LDA run on Ca4HfZr3S12 (Pm) (remark: doubtful: it includes the strain energy of another functional's geometry) finished: formation enthalpy = -2.04 eV atom⁻¹
r2SCAN+D3(BJ) run on I3F (Cmc21) finished: formation enthalpy = -0.70 eV atom⁻¹